HSE06 ΔSCF on r2SCAN geometries gives an O atom (neighbours In at 2.10 Å (which has 5 O), In at 2.12 Å (6 O), In at 2.26 Å (6 O), In at 2.28 Å (5 O); 3.62 Å from the defect) at interstitial H (charge -1; as H on metal; nearest metals Zn at 1.7 Å, In at 2.1 Å, Ga at 2.2 Å, In at 3.2 Å and In at 3.7 Å) in amorphous In-Ga-Zn-O (In:Ga:Zn = 4:1:1) (remark: not checked against measurements; a learned potential made the glass; usually not the lowest form at this charge; includes a lasting rearrangement of the glass; without the cell's charged background, about 0.2 eV higher per unit of positive charge) a ΔEB(O 1s) with respect to the pristine-film O average of 0.07 eV.